Y2Ni12P7 (space group P-3) by r2SCAN => imaginary part of the interband dielectric function at 0.5 eV 64, imaginary part of the interband dielectric function at 0.75 eV 42, imaginary part of the interband dielectric function at 1 eV 37, imaginary part of the interband dielectric function at 1.25 eV 30, imaginary part of the interband dielectric function at 1.5 eV 21, imaginary part of the interband dielectric function at 2 eV 15
NiPd3P2 (space group Ibam) by r2SCAN => imaginary part of the interband dielectric function at 3 eV 12, imaginary part of the interband dielectric function at 5 eV 7.6
Ba2InGa2As4 (space group C2/m) by r2SCAN+rVV10 => imaginary part of the interband dielectric function at 3 eV 14, imaginary part of the interband dielectric function at 5 eV 12
CaIn4 (space group Imma) by r2SCAN => imaginary part of the interband dielectric function at 3 eV 7.3, imaginary part of the interband dielectric function at 5 eV 3.2
HfCoNiGa (space group F-43m) by r2SCAN => imaginary part of the interband dielectric function at 3 eV 13, imaginary part of the interband dielectric function at 5 eV 15
Sc2Zr3Zn3 (space group Immm) by r2SCAN => imaginary part of the interband dielectric function at 0.5 eV 37, imaginary part of the interband dielectric function at 0.75 eV 35, imaginary part of the interband dielectric function at 1 eV 33, imaginary part of the interband dielectric function at 1.25 eV 31, imaginary part of the interband dielectric function at 1.5 eV 26, imaginary part of the interband dielectric function at 2 eV 25
Ta2GaC (space group R-3m) by r2SCAN => imaginary part of the interband dielectric function at 3 eV 16, imaginary part of the interband dielectric function at 5 eV 8.5
BaRuGe2 (space group P21/m) by r2SCAN => imaginary part of the interband dielectric function at 3 eV 9.7, imaginary part of the interband dielectric function at 5 eV 7.1